Computed values

Crystal & Symmetry & Case & Theory & Remark & E$_{vac}$ − E$_{VBM}$ [eV] & expt. \\
\hline
GaAl$_2$As$_3$ & Imm2 & (100)-oriented surface, 12.1 Å thick film & r²SCAN & - & 5.5 & - \\
TiSnS$_4$ & Imma & (110)-oriented surface, 7.6 Å thick film & PBE & - & 6.2 & - \\
rhombohedral Bi$_2$Se$_3$ & - & sheet, 3-layer stack & PBE+D4 & - & 5.5 & - \\
brookite (TiO$_2$) & - & (010)-oriented surface, 13.9 Å thick film & HSE06 & - & 8.8 & TiO2 (phase not stated): ionisation energy = 7.3 eV \\
ordered WS$_{1.5}$Se$_{0.5}$ & Pmn2$_1$ & sheet, 1 layer thick & r2SCAN+rVV10 & doubtful & 5.9 & - \\
CuPt-ordered In$_{0.5}$Al$_{0.5}$P & - & (11$\bar{2}$0)-oriented surface, 4.0 Å thick film & HSE06 & - & 6.2 & - \\
Hf$_3$S$_4$Se$_2$ & C2/m & sheet, 2-layer stack & HSE06@PBE & - & 6.3 & - \\
SnPtS4 & C2/m & sheet, 2 layers & MS2 & - & 6.3 & - \\
Zn2Ti3O8 & R-3m & (0001) surface, 14.1 Å film & RPBE & - & 6.3 & - \\
θ-Al2O3 & C2/m & (100) surface, 5.8 Å film & LDA & - & 7.2 & - \\
CdBiO$_2$Cl & P2$_1$/m & sheet, 1 layer thick & HSE06@PBE & - & 7.8 & - \\
ordered In$_{0.5}$Ga$_{0.5}$N & P3m1 & (11$\bar{2}$0)-oriented surface, 5.0 Å thick film & PBEsol & - & 5.3 & - \\
ordered SrSe$_{0.5}$S$_{0.5}$ & P4/mmm & (110)-oriented surface, 6.2 Å thick film & LDA & - & 4.4 & - \\
ordered Sn$_{0.5}$Si$_{0.5}$O$_2$ & P$\bar{4}$2$_1$m & (100)-oriented surface, 4.5 Å thick film & LDA & - & 8.1 & - \\
ordered PbS$_{0.6}$Se$_{0.4}$ & Immm & (010)-oriented surface, 12.2 Å thick film & HSEsol & - & 4.9 & - \\
ScInAl$_2$N$_4$ & Imma & (110)-oriented surface, 8.7 Å thick film & PBEsol & - & 4.4 & - \\